* Rh2Si (Pnma), Co2Si-type structure, axes b < a < c, in tension along [010], other stresses relaxed: r2SCAN meta-GGA effective elastic modulus of the slowest sound wave at tensile strain ε = 10% 34.5 GPa